DFT results

crystal  space group  system  theory  remark  ΔE_sub [eV]
NiSe  R-3m  substitutional Cu on the Ni site, 1 in 14  HSE06+D3(BJ)  -  0.3
Ti2TaMoAl8  Pmm2  substitutional Zn on the Al site (site 3 of 8), 1 in 16  DFT-HSE06  doubtful: it includes the strain energy of another functional's geometry  0.4
NaInGe  F-43m  substitutional Mg on the Na site, 1 in 8  r²SCAN-L  doubtful: it includes the strain energy of another functional's geometry  0.5
infinite-layer SrCuO2  P4/mmm  Si substituting for Cu, 1 in 8  DFT-HSE06  doubtful: the cell isn't fully relaxed  -6.6
Pb3SnTe4  R-3m  substitutional I on the Te site (next to 3 Pb and 3 Sn), 1 in 16  DFT (LDA)  doubtful: it includes the strain energy of another functional's geometry  -0.3
SeS  P212121  substitutional Sb on the Se site (site 2 of 2), 1 in 16  vdW-DF2  doubtful: it includes the strain energy of another functional's geometry  0.0
Sn3Ge8Si  Pmm2  substitutional P on the Sn site (next to 2 Si and 2 Sn), 1 in 12  r²SCAN+SOC  doubtful: it includes the strain energy of another functional's geometry  0.1
Fr2ZnSe2  Ibam  Ga substituting for Zn, 1 in 6  DFT-PBEsol  -  1.0
MgCd3Zn2O6  Pm  substitutional In on the Mg site, 1 in 4  DFT-r2SCAN  -  2.1
1T-VSe2  -  substitutional P on the Se site, 1 in 18  r²SCAN+D3(BJ)  -  1.2
Ta2Ru  P-3m1  substitutional Pt on the Ru site, 1 in 12  DFT-PBEsol  -  0.3
Mn2FeCoN4  I-4  Cu substituting for Co, 1 in 4  DFT-r2SCAN  -  0.7
corundum-type Ti2O3  R-3c  Pd substituting for Ti, 1 in 16  r²SCAN+D3(BJ)  -  5.0
Yb3Si5  P31m  substitutional Ga on the Si site (3-fold site), 1 in 15  r²SCAN+SOC  doubtful: it includes the strain energy of another functional's geometry  0.3
Ba5Ta4O15  P-3m1  Sc substituting for Ba (site 1 of 3), 1 in 5  DFT-r2SCAN  -  2.2
Cu5Se2O  P21/m  substitutional I on the Se site, 1 in 8  DFT-r2SCAN  -  0.4